Computed values

The recoil ejection of F from the surface of AlN(0001), with NH2 on three in four of the top Al atoms and NH3 on the rest, then modified (NH2 replaced by F: 1.0 per nm²) (kick along the outward normal to the F atom, which has 1 F-Al bond to the surface and lies 0.80 Å below the highest atom, 1.00 nm² cell at 0 K) was studied in r²SCAN molecular dynamics (remark: not checked against measurements; it probably comes clear as an ion, and the cost of making it neutral is counted), where its estimated outward kinetic energy E<sub>k</sub> retained by the fluorine atom after ejection by a recoil of 9.106 eV equals 0.46 eV.

Within r²SCAN molecular dynamics, the recoil ejection of F from the surface of initially bare cubic TaN(100), then modified (added F: 1.3 per nm²) (PKA: outermost F with 1 F–Ta bond to the surface, direction: outward normal, cell: 0.77 nm², temperature: 0 K) (remark: not checked against measurements; the fragment may still share charge with the slab where its flight was stopped) is found to have an estimated outward kinetic energy E<sub>k</sub> retained by the fluorine atom after ejection by a recoil of 6.29 eV of 0.18 eV.